We ran r2SCAN on a Ga atom (bonded to 4 O at 1.83 Å) in reduced-density amorphous InGaZnO4 (ρ = 5.53 g cm⁻³) (pristine structure from quench run 8) (remark: such values missed their lab check; a learned potential made the glass) and found that its quadrupole coupling C_Q of ⁷¹Ga is -12.1 MHz and its field-gradient asymmetry η is 0.76.

We ran HSE06 on r2SCAN geometries on a Ga atom (bonded to 4 O; 2.64 Å from the defect) at interstitial H (charge -1; as a hydroxyl; nearest metals Ga at 2.5 Å, Ga at 2.6 Å, Ga at 2.6 Å, Ga at 2.7 Å and Ga at 3.0 Å) in amorphous-phase Ga2O3 (remark: such values missed their lab check; a learned potential made the glass; metals trap two of the electrons, and in HSE06 such forms are almost never as stable as charge +1) and found that its quadrupole coupling C_Q of ⁷¹Ga is -15.4 MHz.

We ran r2SCAN on a Ga atom (bonded to 4 O at 1.80 to 1.88 Å) in amorphous oxide of In and Ga in the atomic ratio 1:1 (pristine structure from quench run 4) (remark: such values missed their lab check; a learned potential made the glass) and found that its quadrupole coupling C_Q of ⁷¹Ga is 8.3 MHz and its field-gradient asymmetry η is 0.71.

When a Ga atom (bonded to 4 O; 2.62 Å from the defect) at interstitial H (charge +1; as a hydroxyl; nearest metals Ga at 2.4 Å, Zn at 2.4 Å, Ga at 2.6 Å, In at 2.9 Å and Ga at 3.1 Å) in amorphous mixed oxide of indium, gallium and zinc in the atomic proportions 1:3:6 is calculated with HSE06 on r2SCAN geometries (remark: such values missed their lab check; a learned potential made the glass), the quadrupole coupling C_Q of ⁷¹Ga is -17.0 MHz.

We ran r2SCAN with semicore states on a Ga atom (bonded to 4 O at 1.82 to 1.90 Å) (the lower in coupling of 2 such) in amorphous oxide of In and Ga in the atomic ratio 1:2 (pristine structure from quench run 2) (remark: such values missed their lab check; a learned potential made the glass) and found that its quadrupole coupling C_Q of ⁷¹Ga is -17.9 MHz.

We ran HSE06 on r2SCAN geometries on a Ga atom (bonded to 4 O at 1.79 to 1.95 Å) in amorphous oxide of Ga and Zn in the atomic ratio 2:1 (pristine structure from quench run 1) (remark: such values missed their lab check; a learned potential made the glass) and found that its quadrupole coupling C_Q of ⁷¹Ga is 16.2 MHz.

We ran r2SCAN on a Ga atom (bonded to 4 O; 3.34 Å from the defect) at an O vacancy (charge 0; the missing O was bonded to 2 Ga and 1 Zn; nearest metals Ga at 1.6 Å, Ga at 1.8 Å, Zn at 2.5 Å, Ga at 3.0 Å and Ga at 3.3 Å) in amorphous oxide of Ga and Zn in the atomic ratio 5:1 (remark: such values missed their lab check; a learned potential made the glass) and found that its quadrupole coupling C_Q of ⁷¹Ga is -7.9 MHz and its field-gradient asymmetry η is 0.76.

We ran LAK on r2SCAN geometries on a Ga atom (bonded to 5 O; 2.85 Å from the defect) at an O vacancy holding one H (charge -1; as H on metal; the missing O was bonded to 3 Ga and 1 Zn; nearest metals Ga at 2.0 Å, Ga at 2.2 Å, Ga at 2.4 Å, Zn at 2.4 Å and Ga at 3.0 Å) in amorphous mixed oxide of indium, gallium and zinc in the atomic proportions 1:3:2 (remark: such values missed their lab check; a learned potential made the glass; it may ionize in a larger cell; metals trap two of the electrons, and in HSE06 such forms are almost never as stable as charge +1; includes a lasting rearrangement of the glass; the sign means little, as η is near 1) and found that its quadrupole coupling C_Q of ⁷¹Ga is 15.3 MHz.

When a Ga atom (bonded to 5 O; to 4 O without the defect; 2.43 Å from the defect) at interstitial H (charge -1; as a hydroxyl; nearest metals Ga at 2.4 Å, In at 2.5 Å, Ga at 3.0 Å, In at 3.3 Å and Ga at 3.3 Å) in amorphous mixed oxide of indium, gallium and zinc in the atomic proportions 1:2:1 is calculated with LAK on r2SCAN geometries (remark: such values missed their lab check; a learned potential made the glass; metals trap two of the electrons, and in HSE06 such forms are almost never as stable as charge +1; includes a lasting rearrangement of the glass), the quadrupole coupling C_Q of ⁷¹Ga is -9.3 MHz.